First-principles data

PBE+D3(BJ) gives rock-salt aluminium arsenide [Fm3̄m] a B0 of 89 GPa. Measurements on AlAs (F-43m) find a bulk modulus of 78.1 GPa.
DFT (PBE) gives NiO₂Rb₂ [I4/mmm] a B0 of 24 GPa.
DFT (PBEsol) gives In4As2PSb [I-4] a B0 of 54 GPa.
PET-OMat-S (machine-learned potential) predicts that Sn3WO8 [Immm] has a B0 of 184 GPa.
r²SCAN+D3(BJ)-ATM predicts that cubic mercury(II) telluride [F4̄3m] has a B0 of 42 GPa. As measured, it has a bulk modulus of 43 GPa (zincblende).
PET-OMat-S (machine-learned potential) predicts that AlBCu₂Se₄ [I4̄] has a B0 of 74 GPa.
DFT (LDA) predicts that CsI₆RbSn [F4̄3m] has a B0 of 24 GPa.
DFT (PBEsol) predicts that Ge₂O₆Ti [C2] has a B0 of 28 GPa.
DFT (LDA) gives ordered LiCl₀.₆Br₀.₄ [R3̄m] a B0 of 38 GPa.
PET-MAD-S 1.6 (machine-learned potential) gives Pb₁₂S₁₀SeTe [C2/m] a B0 of 53 GPa.
MACE-MPA-0 (machine-learned potential) predicts that AlGaIn₃N₆Sc [Cm] has a B0 of 124 GPa.
DFT (PBEsol) gives ordered Ta₀.₅Nb₀.₅N [Pmm2] a B0 of 351 GPa.
PET-OMAD-S (machine-learned potential) gives Ti3MoSi2C6 [C2] a B0 of 187 GPa.
SevenNet-0 (machine-learned potential) predicts that MnNb₂ [P3̄m1] has a B0 of 151 GPa.
PET-MAD-S 1.6 (machine-learned potential) gives CGe₇Si₈ [Pm] a B0 of 85 GPa.
EAM (force field) gives face-centered cubic aluminium a B0 of 78 GPa. Experimentally, it has a bulk modulus of 76 GPa (polycrystal, average value).
PET-MAD-S 1.6 (machine-learned potential) gives Al2InGa3P6 [Cm] a B0 of 76 GPa.
MACE-MPA-0 (machine-learned potential) predicts that Al2AsPO8 [I-4] has a B0 of 23 GPa.
DFT (PBEsol) predicts that ordered Ge₀.₂₅Sn₀.₇₅O₂ [P2/m] has a B0 of 200 GPa.
DFT (PBEsol) predicts that AgAuIn₂O₄ [P6̄m2] has a B0 of 129 GPa.
GFN1-xTB (tight binding) predicts that AlAs₃Ga₃In₂P₃ [P1] has a B0 of 66 GPa.
PET-OMat-S (machine-learned potential) gives CN₃Ta₂W₂ [Imm2] a B0 of 346 GPa.
DFT (PBEsol) predicts that As₃Ga₂In [Cm] has a B0 of 61 GPa.
DFT (PBE) gives NaLiGe2Si2N6 [Cm] a B0 of 148 GPa.